Calculated properties

Compound; Space group; System; Functional; Remark; Result
ordered Al0.25In0.75Te; Pm-3m, No. 221; -; PBEsol+D3(BJ); -; "density of states within about 0.4 eV of the Fermi energy 0.377 states/eV per atom; highest phonon frequency at q = 0 for the cell used in the calculation 147.9 cm⁻¹; alloy formation enthalpy from the Fm-3m parent compounds InTe and AlTe 27.24 meV per atom"
Pd8B3C; P422, No. 89; fixed Co8B3C cell; PBEsol+SOC; -; density of states within about 0.4 eV of the Fermi energy 0.312 states/eV per atom
MnNi2SnN; P4/mmm, No. 123; -; WC; -; "density of states within about 0.4 eV of the Fermi energy 0.568 states/eV per atom; DOS spin polarization near EF 20.05 %; largest atomic spin magnetic moment 2.679 μB"
ordered TiS1.25Te0.75; P3m1, No. 156; fixed Sn4S5Te3 cell; BEEF-vdW; doubtful: it relaxed to a cell whose proportions differ from the given one's by over 8%; density of states within about 0.4 eV of the Fermi energy 0.716 states/eV per atom
La2AgF8; C2/m, No. 12; -; HSE12; -; density of states within about 0.4 eV of the Fermi energy 0.236 states/eV per atom
FeIr5; Cmmm; +2.4% uniaxial strain along [100]; v2-sregTM; -; "density of states within about 0.4 eV of the Fermi energy 1.012 states/eV per atom; largest atomic spin magnetic moment 2.836 μB"
Nb5V3Au4; P1; -; r2SCAN; -; "density of states within about 0.4 eV of the Fermi energy 0.898 states/eV per atom; highest phonon frequency at q = 0 for the cell used in the calculation 255.9 cm⁻¹"
TaWCoRu5; Immm, No. 71; -; OFR2; -; "density of states within about 0.4 eV of the Fermi energy 0.976 states/eV per atom; alloy formation enthalpy from the I4/mmm parent compounds Ta2CoRu5 and W2CoRu5 -2.762 meV per atom"
VNbWC3; I4mm, No. 107; -; r2SCAN+rVV10; -; density of states within about 0.4 eV of the Fermi energy 0.488 states/eV per atom
Nb4Rh4Bi3Sb; P-43m, No. 215; -; r2SCAN+rVV10; -; "density of states within about 0.4 eV of the Fermi energy 0.749 states/eV per atom; DOS spin polarization near EF 68.49 %; largest atomic spin magnetic moment 1.481 μB"
CeCoGe3; Fmm2; -; PBEsol; -; density of states within about 0.4 eV of the Fermi energy 2.024 states/eV per atom
TiAg3; I4/mmm; -; LDA; -; "density of states within about 0.4 eV of the Fermi energy 0.967 states/eV per atom; DOS spin polarization near EF 7.75 %; largest atomic spin magnetic moment 0.244 μB"
YNiIn2; Cmcm, No. 63; -; SOGGA11; -; density of states within about 0.4 eV of the Fermi energy 0.511 states/eV per atom
V2CAs2; C2/m, No. 12; -; N12-SX; -; density of states within about 0.4 eV of the Fermi energy 0.432 states/eV per atom
CrMoSi4C6; P3m1; -; BLYP; -; "density of states within about 0.4 eV of the Fermi energy 0.266 states/eV per atom; DOS spin polarization near EF 10.71 %; largest atomic spin magnetic moment 1.988 μB"
SbN2SeS; C2/m, No. 12; -; r2SCAN+D3(BJ); -; "density of states within about 0.4 eV of the Fermi energy 0.324 states/eV per atom; highest phonon frequency at q = 0 for the cell used in the calculation 2408 cm⁻¹; alloy formation enthalpy from the C2/m parent compounds SbN2Se2 and SbN2S2 0.633 meV per atom"
Pb4Cu2SeTe5; P3m1; -; LDA; -; density of states within about 0.4 eV of the Fermi energy 0.429 states/eV per atom
β-AgMgSb; -; -; revTPSS; -; density of states within about 0.4 eV of the Fermi energy 0.338 states/eV per atom
Sc3CoNiZn; I4/mmm; -; N12; -; "density of states within about 0.4 eV of the Fermi energy 0.699 states/eV per atom; alloy formation enthalpy from the P4/mmm parent compounds Sc3Co2Zn and Sc3Ni2Zn 3.398 meV per atom"
Ca2Co4B4ON; Cmmm; -; r2SCAN+rVV10; -; density of states within about 0.4 eV of the Fermi energy 0.502 states/eV per atom
SrLa2InN; P4/mmm, No. 123; -; BLYP; -; density of states within about 0.4 eV of the Fermi energy 0.647 states/eV per atom
Ca2Ag3In; Cm; -; PBEsol; -; "density of states within about 0.4 eV of the Fermi energy 0.522 states/eV per atom; highest phonon frequency at q = 0 for the cell used in the calculation 190.4 cm⁻¹"
Sc2CoNi5B4; Cmmm; -; PBEsol; -; "density of states within about 0.4 eV of the Fermi energy 0.507 states/eV per atom; Voigt–Reuss–Hill shear modulus 129.7 GPa; VRH Young's modulus 326.8 GPa; highest phonon frequency at q = 0 for the cell used in the calculation 703.2 cm⁻¹; ν (Hill average) 0.260; longitudinal wave speed cL in a polycrystal 7.762 km s⁻¹"
Ba2Sr3Pd; C2/m, No. 12; -; r2SCAN; -; density of states within about 0.4 eV of the Fermi energy 0.974 states/eV per atom